Calculated properties

Within a mean-field microkinetic model on RPBE//rev-vdW-DF2 (worse than guessing on published processes), thermal ALD of Cu on Cu(111) from [Cu(Me-amd)]2, then H2O2 (doses: 10 Pa for 2 s then 100 Pa for 10 s, with 5 s purges, Me-amd: N,N'-dimethylacetamidinate) (remark: this model missed its lab check; the precursor already loosens a ligand as it lands; the model has no sink for the precursor's carbon, so any that stays limits growth; saturation is unsure, as dense layers rebuild the surface; unlimited, CVD-like growth from an endless supply of gas) is found to have a net Cu atom uptake per ALD cycle at 400 °C of 0.17 atoms/nm².